lanthanum and tantalum co-doped o-HfO2 (Pbcn), dopant contents 3.12% La and 3.12% Ta of cation sites, relaxed lattice parameters and positions (zero stress), one Hf30LaTaO64 SQS, no configurational averaging by r²SCAN+rVV10 (remark: not checked against measurements) -> energy relative to the polar Pca21 phase 54.5 meV per formula unit
4H-SiC (P63mc), interstitial Ni (Ni_i), 4H polytype, charge +2, spin 1, about C3v symmetry, nucleus: C with 4 Si at 1.91 to 1.95 Å and 1 Ni at 2.26 Å, 2.26 Å from the atom with the most spin, mean of 3 alike by r²SCAN on HSE06 geometries -> net spin on the atom (in its Voronoi cell) 0.094 electrons
an isolated pair of neutral Se and Sb atoms, lowest electronic state found, relative to the separate atoms by scalar-relativistic r²SCAN (remark: not checked against measurements) -> interaction energy (1.3 Å apart) 55.56 eV, interaction energy (1.4 Å apart) 36.22 eV, interaction energy (1.5 Å apart) 22.93 eV, interaction energy (1.6 Å apart) 13.75 eV, interaction energy (1.8 Å apart) 3.199 eV, interaction energy (2 Å apart) -1.381 eV
GaMe3 adsorbed on Si(100)-(2×1), with one F on each dimer atom, molecular adsorption, coverage 0.85 nm⁻² by r²SCAN+rVV10 (remark: at best metastable, as a reacted form is lower in r2SCAN+rVV10) -> deformation energy of the surface 0.12 eV, deformation energy of the adsorbate 0.01 eV, interaction energy of the deformed adsorbate and surface -0.61 eV, nonlocal dispersion term of the adsorption energy -0.36 eV
amorphous SiO2 (OH/Si = 1/6, modeled as Si36O75H6), one HF molecule, saddle-point configuration at one amorphous cell's Si9O9 ring bottleneck, nearest atom 2.14 Å from the center in the gas-free matrix, minimum penetrant–matrix distance H–O 1.54 Å by r²SCAN+rVV10 (remark: the glass is a bond-switching model) -> Bader charge of the molecule -0.05 e, bond length in the molecule 0.969 Å, largest displacement of an atom of the glass 1.28 Å, strain energy of the glass 0.51 eV
AlCl3 adsorbed on bare monoclinic HfO2(001), coverage 0.95 per nm², reacted: split into AlCl2 (on Hf and O) and Cl (on Hf), 1 Al-Cl bond opened by ωB97M-V//r²SCAN+rVV10 (remark: not checked against measurements; counts from the monomer, though the vapour can be largely dimers; the surface is metastable, as it has a lower form; other products may be lower) -> reactive adsorption energy from the gas (negative if exothermic) -5.13 eV
reaction Al(CH3CH(CH2)CH3)* + H* → Al* + CH3CH(CH3)CH3* on Al-terminated Al3Ta(110) by harmonic transition-state theory on RPBE//rev-vdW-DF2 -> log10 of the backward rate constant in s⁻¹ (300 °C, per site at unit coverages) -5.8
MgO (Fm-3m), As substitutional on Mg (As_Mg), q = +3, defect density 1×10²⁰ cm⁻³, without phonon-carrier scattering by r²SCAN + T-matrix and Boltzmann transport (remark: this method missed its lab check on dopants that give free carriers; the defect's scattering is probably a little low) -> reduction of the lattice thermal conductivity at 300 K 26 %, added thermal resistivity at 300 K 6.5 m K/kW
layered hexagonal (held flat) Al0.67Sc0.33N with La on 16.7% of the cation sites, clamped to the wurtzite phase's (0001) plane at -3% biaxial strain, one quasi-random Al24Sc16La8N48 cell by HSE06 on r²SCAN+rVV10 geometries (remark: this method missed its lab check) -> calculated band gap (counting any defect levels) 2.91 eV
CH2C* dissociation into CH2* and C* on the Al/Rh-terminated RhAl(110) surface by RPBE//rev-vdW-DF2 (remark: not checked against measurements) -> reaction energy (each species adsorbed separately) 1.66 eV
gas-phase ion-pair formation e⁻ + InHMe2 → InHMe⁺ + CH3⁻ + e⁻ by r²SCAN-D4//ωB97X-D3(BJ) (remark: not checked against measurements) -> thermochemical threshold energy at 0 K 8.89 eV
adsorbate layer of SiCl on Mo3Si(110) with Si termination, slab area 1.35 × 10⁻¹⁴ cm² per cell by rev-vdW-DF2 (remark: not checked against measurements) -> mean formation energy per adsorbate (0.7 per nm², against SiH4(g), HCl(g) and H2(g)) -1.50 eV, mean formation energy per adsorbate (3.0 per nm², against SiH4(g), HCl(g) and H2(g)) -1.59 eV, mean formation energy per adsorbate (4.4 per nm², against SiH4(g), HCl(g) and H2(g)) -1.54 eV, mean formation energy per adsorbate (5.9 per nm², against SiH4(g), HCl(g) and H2(g)) -1.49 eV, mean formation energy per adsorbate (7.4 per nm², against SiH4(g), HCl(g) and H2(g)) -1.42 eV, mean formation energy per adsorbate (8.9 per nm², against SiH4(g), HCl(g) and H2(g)) -1.30 eV
gaseous SbH2(NMe2), name: (dimethylamido)dihydridoantimony by ωB97M-V//ωB97X-D3(BJ) (remark: the ion is at best metastable) -> Sb 5p share of the extra electron's orbital in the relaxed anion 60 %, N 2p share of the extra electron's orbital in the relaxed anion 18 %, H 1s share of the extra electron's orbital in the relaxed anion 12 %, share of the extra electron's orbital in the relaxed anion that lies outside the free atoms' occupied shells 5 %, root-mean-square radius of the extra electron's orbital in the relaxed anion 2.2 Å
Si0.5Ge0.5(100)-(2×1), with one H on each dimer atom, etch step (*Si)Si(OH)3 + H2O(g) → *SiH + Si(OH)4(g) (H2O breaking the last Si-Si back bond; once the site has reacted with 2 H2O), at the Si that starts bonded to O at 1.63, O at 1.64, O at 1.65 and Si at 2.36 Å, whose 2.36 Å bond breaks, 1.22 nm² cell by r²SCAN+rVV10 (remark: this method missed its lab check on barriers; one random arrangement of the alloy) -> activation barrier (from the adsorbed state) 1.49 eV, transition-state energy (relative to the separated reactants) 1.00 eV
amorphous In-Ga-Zn-O (In:Ga:Zn = 3:1:2), In atom (bonded to 5 O and 1 H; to 5 O without the defect; 1.96 Å from the defect) at interstitial H (charge -1; as H on metal; nearest metals In at 1.8 Å, In at 2.0 Å, In at 2.8 Å, In at 3.0 Å and In at 3.4 Å) by r2SCAN meta-GGA (remark: such values missed their lab check, which had only other elements; a learned potential made the glass; usually not the lowest form at this charge; includes a lasting rearrangement of the glass) -> quadrupole coupling C_Q of ¹¹⁵In 258 MHz, field-gradient asymmetry η 0.77
the gas-phase dissociation InMeF → InF + CH3 by ωB97M-V//ωB97X-D3(BJ) (remark: not checked against measurements) -> bond dissociation energy at 0 K 0.51 eV
ZrO2 + 12.5 at.% Sn (cation basis), orthorhombic Pbca, antipolar, relaxed lattice parameters and positions (zero stress), one Zr28Sn4O64 SQS, no configurational averaging by r²SCAN+rVV10 -> effective coordination number of Sn 6.9, mean bond length of Sn 2.132 Å, effective coordination number of Zr 6.8, mean bond length of Zr 2.150 Å, effective coordination number of O 3.5, mean bond length of O 2.145 Å
nitrided SiO2/4H-SiC (polar faces), C atom (bonded to 1 H at 1.09 Å and 3 Si at 1.98 to 2.01 Å; 4.8 Å from the defect's centre; 0.5 Å into the amorphous SiO2 from the interface at the Si face (0001) of 4H-SiC) at interstitial H (charge -1; 5.3 Å into the amorphous SiO2 from the interface at the Si face (0001) of 4H-SiC) in a stack by HSE06 ΔSCF (remark: atoms' shifts narrowly missed their lab check; one small model of the interface; atoms move off their sites) -> core-level C 1s binding-energy shift (relative to the same atom without the defect) -0.27 eV
gas-phase reaction [Zr(OiPr)4]2 → 2 Zr(OiPr)4 by a collision-limit estimate on PBE0-D3(BJ) (remark: not checked against measurements) -> log10 of an upper bound on the high-pressure rate constant in s⁻¹ (200 °C) 8.4, log10 of an upper bound on the high-pressure rate constant in s⁻¹ (300 °C) 11.1, log10 of an upper bound on the high-pressure rate constant in s⁻¹ (400 °C) 13.0
gaseous BEt2Cl, name: chlorodiethylborane by ωB97M-V//ωB97X-D3(BJ) (remark: not checked against measurements; the ion is at best metastable) -> adiabatic electron affinity -0.42 eV, anion vertical detachment energy 0.44 eV
amorphous Si3N4 surface with 4.3 NH2 and 4.3 NH groups per nm², O atom (bonded to C and Al; accepting 2 H bonds from N) of intact adsorbed AlMe2(OiPr), adsorbate coverage of 0.86 per nm² by r²SCAN ΔSCF on r²SCAN+rVV10 geometries (remark: its lab check passed, but had no case like this; one small patch, and a learned potential made the glass; the surface is metastable, as it has a lower form) -> core-level O 1s binding energy (from the vacuum level of the adsorbate-free surface, calibrated to one measured line) 534.72 eV
zinc-blende GaAs, pair made of a Zr substitutional on Ga and a Ga vacancy (Zr_Ga–V_Ga), lowest-energy structure on the migration pathway by r2SCAN meta-GGA (remark: a rival form or path lies close; this method missed its lab check) -> lowest principal value of the elastic dipole (positive if it expands the crystal) (charge -2, Fermi level at the valence band top) -7.0 eV, middle principal value of the elastic dipole (positive if it expands the crystal) (charge -2, Fermi level at the valence band top) -3.4 eV, highest principal value of the elastic dipole (positive if it expands the crystal) (charge -2, Fermi level at the valence band top) -1.4 eV
scandium-doped wurtzite GaN (16.7% of cation sites) with dopants only in alternate basal planes, relaxed lattice, Ga40Sc8N48 simulation cell by r2SCAN meta-GGA (remark: not checked against measurements) -> electromechanical coupling kt² 3.0 %
indium and tantalum co-doped o-HfO2 (Pbcn), dopant contents 3.12% In and 3.12% Ta of cation sites, relaxed lattice parameters and positions (zero stress), one Hf30InTaO64 SQS, no configurational averaging by r²SCAN+rVV10 -> effective coordination number of In 5.9, mean bond length of In 2.149 Å, effective coordination number of Hf 5.8, mean bond length of Hf 2.080 Å, effective coordination number of Ta 5.8, mean bond length of Ta 1.989 Å